{"compound": "Nb5V2", "space_group": "R-3m, no. 166", "method": "MACE-MPA-0 (machine-learned potential)", "mean atomic volume [Å^3/atom]": 17}